Calculated properties

rSCAN run on NbRuMo6 [P4/mmm] finished: density of states within about 0.2 eV of the Fermi level = 0.847 states/eV per atom
vdW-DF2 run on Ca2RhAlO6 [C2/m] finished: density of states within about 0.2 eV of the Fermi level = 0.574 states/eV per atom, spin polarisation near the Fermi level = -12.53 %, largest spin moment on one atom = 0.527 μB